{"formula": "thermal ALD of WSi2 on Si-terminated tetragonal WSi2(112) from W((CH3)3CN)2(N(CH3)2)2, then SiHCl3, then H2", "case": "doses: 10 Pa for 2 s then 100 Pa for 10 s then 100 Pa for 10 s, with 5 s purges", "xc": "a mean-field microkinetic model on optB88-vdW//rev-vdW-DF2 (worse than guessing on published processes)", "remark": "this model missed its lab check; growth from the precursor alone may be false; the model has no sink for the precursor's carbon, so any that stays limits growth; some by-products' volatility is assumed; saturation is unsure, as dense layers rebuild the surface; no growth of WSi2, with solid Si3N4 favoured; that may be false, as this functional puts deposition too far uphill; not yet steady", "net W atom uptake per ALD cycle at 300 °C [atoms/nm²]": 0.0069}